Computed values

Crystal  Space group  Method  Result
Y₃Mg₂RuIr₂Zn  #38  r2SCAN meta-GGA  width of the hyperbolic frequency range 0.00 eV; avg. Im ε_inter for λ from 800 to 2500 nm 41
Eu3Ni4Ga4  I-43m  r2SCAN meta-GGA  ΔHf -0.50 eV atom⁻¹
Ti2VIn  P4/mmm  r2SCAN meta-GGA  spectral position of the reflectivity minimum 690 nm; reflectance R(λ_dip) 48 %
Y₄AuTeSe₂  #10  r2SCAN+rVV10  G-modulus 35.1 GPa; Young modulus 90.6 GPa; Poisson's ratio 0.29; density 6.79 g/cc; incompressibility K 72.2 GPa; elastic anisotropy (universal index) 1.9
Rb₂BaPuF₈  #119  HSE06 hybrid DFT  calculated band gap Eg 3.93 eV
SrY₂Ag  #99  r2SCAN meta-GGA  saturation magnetization 0.16 T; spin polarisation P(EF) 33 %
Na₃Tl₃NiBr₈  #166  r2SCAN+U+rVV10  magnetization M 0.00 μB/atom
AgCrF₇  #62  r2SCAN meta-GGA  mean Bader effective charge QB of Ag 1.35 e; mean Bader effective charge QB of Cr 2.48 e; mean Bader effective charge QB of F -0.55 e